bare Ru(0001) slab, surface Ru atom (bonded to H and 9 Ru; level with the adsorbate-free surface's top heavy atom) beside reacted Hf(MeCp)2Me(OMe) (split into C13H17HfO (on Ru) and CH3 (on Ru)), adsorbate coverage of 0.63 per nm² | r2SCAN+rVV10 (remark: other products may be lower) | Ru–H bond length: 2.04 Å | d_min(Ru–Ru): 2.57 Å | largest bond length d(Ru–Ru): 2.78 Å